DFT results

formula, symmetry, system, functional, result
cesium superoxide (CsO2), I4/mmm, "fluorine substitutional on oxygen (F_O), under -2% of biaxial strain in the (001) plane, 1 in 16", DFT (PBEsol), lattice constant a 4.237 Å; lattice constant c 7.180 Å; mean distance from the doped site to its nearest neighbour 1.484 Å; change in volume per atom 0.286 %
InAlNSb, R3m, -, DFT (PBE), lattice constant a 3.937 Å; lattice constant c 19.91 Å; density 5.174 g/cm³; mean distance to the nearest neighbour 2.175 Å; shortest distance between two atoms 1.866 Å